{"formula": "ZrAlGe", "sg": "P-62m", "xc": "DFT-PBEsol", "remark": "doubtful: the cell is unstable against strain in DFT", "elastic stiffness coefficient c11 [GPa]": 110.3, "elastic stiffness coefficient c12 [GPa]": 164.3, "elastic stiffness coefficient c13 [GPa]": 85.71, "elastic stiffness coefficient c33 [GPa]": 180.0, "elastic stiffness coefficient c44 [GPa]": 34.41}
{"formula": "lithium indium ditelluride (LiInTe₂)", "sg": "P3m1", "xc": "PET-OMat-S (machine-learned potential)", "elastic stiffness coefficient c11 [GPa]": 37.17, "elastic stiffness coefficient c12 [GPa]": 35.24, "elastic stiffness coefficient c13 [GPa]": 16.03, "elastic stiffness coefficient c33 [GPa]": 43.76, "elastic stiffness coefficient c44 [GPa]": 2.35}
{"formula": "ZrW5N6", "sg": "P-3m1", "xc": "PET-OMAD-S (machine-learned potential)", "remark": "doubtful: the cell is unstable against strain in DFT", "elastic stiffness coefficient c11 [GPa]": 291.6, "elastic stiffness coefficient c12 [GPa]": 301.8, "elastic stiffness coefficient c13 [GPa]": 220.8, "elastic stiffness coefficient c33 [GPa]": 395.2, "elastic stiffness coefficient c44 [GPa]": 138.0}
{"formula": "InHf₃N", "sg": "Pm-3m", "xc": "HISS", "elastic stiffness coefficient c11 [GPa]": 108.8, "elastic stiffness coefficient c12 [GPa]": 185.8, "elastic stiffness coefficient c44 [GPa]": 20.46}
{"formula": "GaAuNi₂", "sg": "Fm-3m", "xc": "DFT (LDA)", "remark": "doubtful: the cell is unstable against strain in DFT", "elastic stiffness coefficient c11 [GPa]": 195.2, "elastic stiffness coefficient c12 [GPa]": 214.7, "elastic stiffness coefficient c44 [GPa]": 36.85}
{"formula": "lanthanum orthoarsenate (LaAsO₄)", "sg": "I4₁/a", "xc": "PET-OMAD-S (machine-learned potential)", "elastic stiffness coefficient c11 [GPa]": 169.7, "elastic stiffness coefficient c12 [GPa]": 195.0, "elastic stiffness coefficient c13 [GPa]": 74.51, "elastic stiffness coefficient c33 [GPa]": 153.4, "elastic stiffness coefficient c44 [GPa]": 24.55}
{"formula": "LaTaAs", "sg": "P4/nmm", "xc": "HSEsol", "elastic stiffness coefficient c11 [GPa]": 132.9, "elastic stiffness coefficient c12 [GPa]": 156.2, "elastic stiffness coefficient c13 [GPa]": 55.53, "elastic stiffness coefficient c33 [GPa]": 140.8, "elastic stiffness coefficient c44 [GPa]": 53.64}
{"formula": "La3O4Cl", "sg": "P4/mmm", "xc": "PET-MAD-S 1.6 (machine-learned potential)", "remark": "doubtful: the cell is unstable against strain in DFT", "elastic stiffness coefficient c11 [GPa]": 133.4, "elastic stiffness coefficient c12 [GPa]": 50.24, "elastic stiffness coefficient c13 [GPa]": 24.20, "elastic stiffness coefficient c33 [GPa]": 85.65, "elastic stiffness coefficient c44 [GPa]": 0.24}
{"formula": "Al₄AuAg₃", "sg": "P4/mmm", "xc": "PET-OMat-S (machine-learned potential)", "elastic stiffness coefficient c11 [GPa]": 75.28, "elastic stiffness coefficient c12 [GPa]": 85.81, "elastic stiffness coefficient c13 [GPa]": 70.97, "elastic stiffness coefficient c33 [GPa]": 204.2, "elastic stiffness coefficient c44 [GPa]": 32.57}
{"formula": "tin(IV) oxide (SnO₂)", "sg": "P3₂21", "xc": "DFT-PBEsol", "elastic stiffness coefficient c11 [GPa]": 12.85, "elastic stiffness coefficient c12 [GPa]": 13.37, "elastic stiffness coefficient c13 [GPa]": 7.37, "elastic stiffness coefficient c33 [GPa]": 40.50, "elastic stiffness coefficient c44 [GPa]": 0.32}
{"formula": "Ba2AuN", "sg": "R3m", "xc": "PET-MAD-S 1.6 (machine-learned potential)", "elastic stiffness coefficient c11 [GPa]": 39.18, "elastic stiffness coefficient c12 [GPa]": 43.61, "elastic stiffness coefficient c13 [GPa]": 29.41, "elastic stiffness coefficient c33 [GPa]": 76.93, "elastic stiffness coefficient c44 [GPa]": 16.44}
{"formula": "ZnHfO3", "sg": "R-3", "xc": "SevenNet-l3i5 (machine-learned potential)", "elastic stiffness coefficient c11 [GPa]": 260.9, "elastic stiffness coefficient c12 [GPa]": 143.8, "elastic stiffness coefficient c13 [GPa]": 80.56, "elastic stiffness coefficient c33 [GPa]": 180.6, "elastic stiffness coefficient c44 [GPa]": 3.56}
{"formula": "Ge₅SnS₅Te", "sg": "P3m1", "xc": "DFT-PBEsol", "remark": "doubtful: the cell is unstable against strain in DFT", "elastic stiffness coefficient c11 [GPa]": 46.80, "elastic stiffness coefficient c12 [GPa]": 15.93, "elastic stiffness coefficient c13 [GPa]": 23.81, "elastic stiffness coefficient c33 [GPa]": 32.76, "elastic stiffness coefficient c44 [GPa]": -16.19}
{"formula": "lithium yttrium tetrafluoride (LiYF₄)", "sg": "P4/mmm", "xc": "PET-MAD-S 1.6 (machine-learned potential)", "remark": "doubtful: the cell is unstable against strain in DFT", "elastic stiffness coefficient c11 [GPa]": 153.9, "elastic stiffness coefficient c12 [GPa]": 83.13, "elastic stiffness coefficient c13 [GPa]": 26.48, "elastic stiffness coefficient c33 [GPa]": 138.2, "elastic stiffness coefficient c44 [GPa]": -116.8}
{"formula": "Zn₃PbSe₂Te₂", "sg": "R3m", "xc": "PET-OMat-S (machine-learned potential)", "elastic stiffness coefficient c11 [GPa]": 51.36, "elastic stiffness coefficient c12 [GPa]": 37.72, "elastic stiffness coefficient c13 [GPa]": 22.72, "elastic stiffness coefficient c33 [GPa]": 70.86, "elastic stiffness coefficient c44 [GPa]": -59.03}
{"formula": "rubidium hexachlorostannate(IV) (Rb₂SnCl₆)", "sg": "P-3m1", "xc": "PET-OMat-S (machine-learned potential)", "elastic stiffness coefficient c11 [GPa]": 22.16, "elastic stiffness coefficient c12 [GPa]": 7.02, "elastic stiffness coefficient c13 [GPa]": 0.46, "elastic stiffness coefficient c33 [GPa]": 5.46, "elastic stiffness coefficient c44 [GPa]": -0.45}
{"formula": "In₂MgBa", "sg": "Fm-3m", "xc": "optPBE-vdW", "elastic stiffness coefficient c11 [GPa]": 42.83, "elastic stiffness coefficient c12 [GPa]": 20.50, "elastic stiffness coefficient c44 [GPa]": -6.53}
{"formula": "Al₂GaZnAg", "sg": "I4mm", "xc": "PET-OMAD-S (machine-learned potential)", "elastic stiffness coefficient c11 [GPa]": 89.68, "elastic stiffness coefficient c12 [GPa]": 55.02, "elastic stiffness coefficient c13 [GPa]": 26.36, "elastic stiffness coefficient c33 [GPa]": 100.8, "elastic stiffness coefficient c44 [GPa]": -31.01}
{"formula": "Zn₃SnSe₄", "sg": "R3m", "xc": "PET-OMat-S (machine-learned potential)", "elastic stiffness coefficient c11 [GPa]": 46.58, "elastic stiffness coefficient c12 [GPa]": 56.86, "elastic stiffness coefficient c13 [GPa]": 25.63, "elastic stiffness coefficient c33 [GPa]": 78.91, "elastic stiffness coefficient c44 [GPa]": -121.2}
{"formula": "ScNb4Cu", "sg": "P4/mmm", "xc": "PET-MAD-S 1.6 (machine-learned potential)", "remark": "doubtful: the cell is unstable against strain in DFT", "elastic stiffness coefficient c11 [GPa]": 184.2, "elastic stiffness coefficient c12 [GPa]": 99.20, "elastic stiffness coefficient c13 [GPa]": 87.34, "elastic stiffness coefficient c33 [GPa]": 202.6, "elastic stiffness coefficient c44 [GPa]": 3.76}
{"formula": "GaSn₂La₃", "sg": "P-3m1", "xc": "DFT-r2SCAN", "remark": "doubtful: the cell is unstable against strain in DFT", "elastic stiffness coefficient c11 [GPa]": 57.13, "elastic stiffness coefficient c12 [GPa]": 66.17, "elastic stiffness coefficient c13 [GPa]": 37.01, "elastic stiffness coefficient c33 [GPa]": 90.39, "elastic stiffness coefficient c44 [GPa]": -8.47}
{"formula": "strontium aluminum niobate (Sr₂AlNbO₆)", "sg": "I4/m", "xc": "DFT-PBEsol", "elastic stiffness coefficient c11 [GPa]": 326.4, "elastic stiffness coefficient c12 [GPa]": 85.67, "elastic stiffness coefficient c13 [GPa]": 120.2, "elastic stiffness coefficient c33 [GPa]": 310.9}
{"formula": "Fe7Ga", "sg": "Fm-3m", "xc": "PET-OMat-S (machine-learned potential)", "elastic stiffness coefficient c11 [GPa]": 94.20, "elastic stiffness coefficient c12 [GPa]": 149.1, "elastic stiffness coefficient c44 [GPa]": 71.59}
{"formula": "Zn₂Cd₂CaS₅", "sg": "R3m", "xc": "DFT-PBEsol", "remark": "doubtful: the cell is unstable against strain in DFT", "elastic stiffness coefficient c11 [GPa]": 70.47, "elastic stiffness coefficient c12 [GPa]": 58.52, "elastic stiffness coefficient c13 [GPa]": 42.10, "elastic stiffness coefficient c33 [GPa]": 111.9, "elastic stiffness coefficient c44 [GPa]": -65.01}
{"formula": "MgSrO₂", "sg": "P4/nmm", "xc": "rigid-ion Morse (force field)", "remark": "doubtful: the cell is unstable against strain in DFT", "elastic stiffness coefficient c11 [GPa]": -113.7, "elastic stiffness coefficient c12 [GPa]": 370.9, "elastic stiffness coefficient c13 [GPa]": 34.70, "elastic stiffness coefficient c33 [GPa]": 166.8, "elastic stiffness coefficient c44 [GPa]": 27.30}
{"formula": "caesium hexachloroantimonate (CsSbCl₆)", "sg": "R-3", "xc": "PET-OMat-S (machine-learned potential)", "elastic stiffness coefficient c11 [GPa]": 5.13, "elastic stiffness coefficient c12 [GPa]": 3.26, "elastic stiffness coefficient c13 [GPa]": 3.47, "elastic stiffness coefficient c33 [GPa]": 18.78, "elastic stiffness coefficient c44 [GPa]": 1.92}
{"formula": "cesium bromodichloride (CsBrCl₂)", "sg": "P6₃/mmc", "xc": "PET-MAD-S 1.6 (machine-learned potential)", "remark": "doubtful: it relaxed to a cell whose proportions differ from the given one's by over 8%", "elastic stiffness coefficient c11 [GPa]": 23.51, "elastic stiffness coefficient c12 [GPa]": 5.84, "elastic stiffness coefficient c13 [GPa]": -1.12, "elastic stiffness coefficient c33 [GPa]": 13.39, "elastic stiffness coefficient c44 [GPa]": -1.67}
{"formula": "HgPb₂S₂Se", "sg": "P-3m1", "xc": "PET-OMAD-S (machine-learned potential)", "remark": "doubtful: the cell is unstable against strain in DFT", "elastic stiffness coefficient c11 [GPa]": 53.74, "elastic stiffness coefficient c12 [GPa]": 74.66, "elastic stiffness coefficient c13 [GPa]": 46.22, "elastic stiffness coefficient c33 [GPa]": 85.46, "elastic stiffness coefficient c44 [GPa]": -13.11}
{"formula": "SnGe₂C₅", "sg": "R3m", "xc": "SevenNet-l3i5 (machine-learned potential)", "elastic stiffness coefficient c11 [GPa]": -222.6, "elastic stiffness coefficient c12 [GPa]": 582.2, "elastic stiffness coefficient c13 [GPa]": 130.0, "elastic stiffness coefficient c33 [GPa]": 270.3, "elastic stiffness coefficient c44 [GPa]": 62.15}
{"formula": "AgSF₆", "sg": "Fm-3m", "xc": "PET-MAD-S 1.6 (machine-learned potential)", "elastic stiffness coefficient c11 [GPa]": 83.50, "elastic stiffness coefficient c12 [GPa]": 12.83, "elastic stiffness coefficient c44 [GPa]": 0.14}
{"formula": "Ag₃Ni₃O₄", "sg": "R-3m", "xc": "DFT-PBEsol", "remark": "doubtful", "elastic stiffness coefficient c11 [GPa]": 79.22, "elastic stiffness coefficient c12 [GPa]": 73.24, "elastic stiffness coefficient c13 [GPa]": 47.08, "elastic stiffness coefficient c33 [GPa]": 87.18, "elastic stiffness coefficient c44 [GPa]": 5.70}
{"formula": "LaRuGe2", "sg": "R-3m", "xc": "PET-OMat-S (machine-learned potential)", "elastic stiffness coefficient c11 [GPa]": 178.8, "elastic stiffness coefficient c12 [GPa]": 107.6, "elastic stiffness coefficient c13 [GPa]": 67.18, "elastic stiffness coefficient c33 [GPa]": 128.5, "elastic stiffness coefficient c44 [GPa]": 53.84}